Computed values

HSE06+D3 predicts that alpha-Al2O3 (space group No. 167) has an orientation-averaged shear modulus G of 172 GPa, an E_iso of 426 GPa, an isotropic transverse contraction ratio of 0.235, a C11 of 519 GPa, a C12 of 171 GPa and a C13 of 129 GPa. In the lab, Al2O3 (R-3c) shows a shear modulus of 152 GPa (corundum, ceramic, 99.5% purity), a Young's modulus of 370 GPa (ceramic, 99.5% dense), a Poisson's ratio of 0.22 (α (corundum), 293 K), a C11 of 495 GPa (sapphire, 293 K), a C12 of 163.6 GPa (α) and a C13 of 117.2 GPa (sapphire, single crystal).
PBE+D3 predicts that C15 ZrCr2 (space group Fd-3m) has a lattice parameter a of 7.062 angstrom. Measurements on it find a = 7.204 Å (C15).